First-principles data

Within HSE06, interstitial O in a stack of monoclinic HfO2(010) between Mo(110) electrodes with 5.6 more O per nm² (9.4×10¹³ defects/cm² in monoclinic HfO2, 10.1 Å from the electrode's outermost atomic layer at interface 1) (remark: one site in one model; the defect moves or rebonds away from this site; includes a wider rearrangement of the stack; a lone defect's would differ; only one void was searched; not checked against measurements) is found to have a ΔEf at the gate-electrode Fermi level, O2 molecules as reference of -1.32 eV.
Within r2SCAN, Al substituting for Ta in a TaC(001)/monoclinic HfO2(001)/TaC(001) stack (outermost electrode layer at interface 1, site coordinated by 5 C + 1 O, 7.5×10¹³ cm⁻²) (remark: one site in one model; includes another atom's leaving its site; not checked against measurements) is found to have a formation energy at the electrode's Fermi level (against fcc Al and bcc Ta) of 1.75 eV.
Cl substituting for N in a stack of amorphous HfO2 sandwiched between TiN(001) electrodes, with 5.2 nm⁻² of excess O (outermost electrode layer at interface 1, site coordinated by 1 Hf + 5 Ti, 8.6×10¹³ cm⁻²) was studied in HSE06 (remark: one site in one model; includes another atom's leaving its site; not checked against measurements), where its formation energy with the electron reservoir at the electrode Fermi level and Cl2 and N2 molecules as the atomic reservoirs equals 0.84 eV.
an O vacancy in an Mo(110)/amorphous Al2O3/Mo(110) stack with 6.2 more O per nm² (interface #2, 9.6 Å from the electrode's outermost atomic layer, in amorphous Al2O3, CN = 3 (Al), 8.9×10¹³/cm²) was studied in r2SCAN (remark: one site in one model; includes a wider rearrangement of the stack; not checked against measurements), where its ΔEf at the gate-electrode Fermi level, O2 molecules as reference equals 6.37 eV, its reaction energy for O scavenging from this site by the electrode, interstitial incorporation in its interior (negative = exothermic) equals 5.24 eV and its ΔE_seg of O from this site to the nearer interface (negative = favourable) equals 2.27 eV.
Within PBEsol, O_N in the TaN(001)/a-SiO2/TaN(001) stack with 4.0 excess O per nm² (in the electrode, 3.5 Å from interface 2, coordinated by 6 Ta, 8.0×10¹³ cm⁻²) (remark: one site in one model; the defect moves or rebonds away from this site; not checked against measurements) is found to have a formation energy with the electron reservoir at the electrode Fermi level and O2 and N2 molecules as the atomic reservoirs of -0.21 eV.
Al on Hf's site in a stack of monoclinic HfO2(001) between Ti3AlC(001) electrodes (8.5 Å from the electrode's outer plane at interface 2, in the monoclinic HfO2, at a site bonded to 7 O, 7.5×10¹³ per cm²) was studied in r2SCAN (remark: one site in one model; not checked against measurements), where its formation enthalpy at the electrode's Fermi energy, relative to fcc Al and hcp Hf metals equals 1.71 eV.
Within HSE06, an O vacancy in an W(110)/amorphous SiO2/W(110) stack with 1.8 more O per nm² (interface #1, 3.9 Å from the electrode's outermost atomic layer, in amorphous SiO2, CN = 2 (Si), 8.8×10¹³/cm²) (remark: one site in one model; not checked against measurements) is found to have a ΔEf at the gate-electrode Fermi level, O2 molecules as reference of 4.80 eV, a reaction energy for O scavenging from this site by the electrode, interstitial incorporation in its interior (negative = exothermic) of 5.66 eV and a ΔE_seg of O from this site to the nearer interface (negative = favourable) of 0.78 eV.
Within LAK, platinum-electrode stack, Pt(111)/a-HfO2/Pt(111), with one oxygen vacancy (interface #1, 7.5 Å from the electrode's outermost atomic layer, in amorphous HfO2, CN = 4 (Hf), 9.9×10¹³/cm²) (remark: one site in one model; the defect moves or rebonds away from this site; includes another atom's leaving its site; includes a wider rearrangement of the stack; a lone defect's would differ; run without spin; not checked against measurements) is found to have a ΔEf at the gate-electrode Fermi level, O2 molecules as reference of 2.86 eV and a reaction energy for O scavenging from this site by the electrode, interstitial incorporation in its interior (negative = exothermic) of 3.82 eV.
TaN(001)/a-HfO2/TaN(001) stack with 4.8 excess O nm⁻² and an interstitial H (N = 8.0×10¹³ cm⁻², 1.8 Å from the electrode's outermost plane at interface 1) was studied in LAK (remark: one site in one model; not checked against measurements), where its ΔEf at the gate-electrode Fermi level, H2 molecules as reference equals 0.26 eV.
O-for-N substitution in the TiN(001)/a-Al2O3/TiN(001) stack (in the electrode, 4.2 Å from interface 1, coordinated by 6 Ti, 8.6×10¹³ cm⁻²) was studied in r2SCAN (remark: one site in one model; not checked against measurements), where its formation energy with the electron reservoir at the electrode Fermi level and O2 and N2 molecules as the atomic reservoirs equals -1.67 eV.
Within r2SCAN, interstitial F in a stack of orthorhombic Hf0.5Zr0.5O2 between TiN(111) electrodes (N = 6.3×10¹³ cm⁻², 1.1 Å from the electrode's outermost plane at interface 1) (remark: one site in one model; not checked against measurements) is found to have a ΔEf at the gate-electrode Fermi level, F2 molecules as reference of -4.81 eV.
Within HSE06, Si on Ru's site in a stack of amorphous HfO2 between Ru(0001) electrodes (outermost electrode layer at interface 1, site coordinated by 1 Hf + 9 Ru, 10.5×10¹³ cm⁻²) (remark: one site in one model; run without spin; a hybrid's energy for a metal is a doubtful reference; not checked against measurements) is found to have a ΔEf at EF = EF(electrode), w.r.t. Si and hcp-Ru of -1.72 eV.
interstitial O in an amorphous SiO2 stack with Mo(110) electrodes on both sides and 1.8 extra O per nm² (N = 8.9×10¹³ cm⁻², 1.4 Å from the electrode's outermost plane at interface 2) was studied in LAK (remark: one site in one model; includes a wider rearrangement of the stack; not checked against measurements), where its ΔEf at the gate-electrode Fermi level, O2 molecules as reference equals -4.24 eV.
Within HSE06, F on O's site in a stack of orthorhombic Hf0.5Zr0.5O2 between W(001) electrodes (9.0 Å from the electrode's outer plane at interface 2, in the orthorhombic Hf0.5Zr0.5O2, at a site bonded to 1 Hf + 2 Zr, 7.5×10¹³ per cm²) (remark: one site in one model; not checked against measurements) is found to have a formation energy with the electron reservoir at the electrode Fermi level and F2 and O2 molecules as the atomic reservoirs of 0.25 eV.
Within r2SCAN, La substituting for Zr in a TiN(001)/monoclinic ZrO2(010)/TiN(001) stack (interface 2, m-ZrO2 side, 10.7 Å from the electrode's surface plane, site bonded to 7 O, 9.2×10¹³ /cm²) (remark: one site in one model; includes a wider rearrangement of the stack; not checked against measurements) is found to have a defect formation energy at the Fermi energy of the electrode relative to double-hcp lanthanum and hcp zirconium of 0.33 eV.
Al in place of W in the W(110)/Al2O3 (amorphous)/W(110) heterostructure with a surplus of 6.2 O per nm² (outermost electrode layer at interface 1, site coordinated by 2 O + 6 W, 8.8×10¹³ cm⁻²) was studied in LAK (remark: one site in one model; includes a wider rearrangement of the stack; not checked against measurements), where its formation energy at the electrode's Fermi level (against fcc Al and bcc W) equals -0.82 eV.